Calculated properties

Crystal & Symmetry & Theory & Result \\
\hline
rhombohedral ordered Rb₀.₃₇₅K₀.₆₂₅Cl & R3̄m, No. 166 & r²SCAN+rVV10 & distance to the next valence band 0.00 eV \\
orthorhombic O5 Pb1 Ti2 & Pmmn, No. 59 & r²SCAN shifted to the HSE06 gap & refractive index at long wavelengths 2.16; electronic permittivity 4.68; refractive index at 589 nm 2.23; birefringence at long wavelengths 0.135; birefringence at 589 nm 0.145; Abbe number 26 \\
monoclinic Al2 Ga2 Ge1 O8 & C2/m, No. 12 & r2SCAN & bulk modulus 186 GPa \\
rhombohedral B6 Ba2 O12 Pb1 & R3̄c, No. 167 & r2SCAN & gap slope with pressure 22.2 meV/GPa; computed gap slope with log volume -0.92 eV; computed least direct gap slope with log volume -0.43 eV; hydrostatic bulk modulus 41.5 GPa \\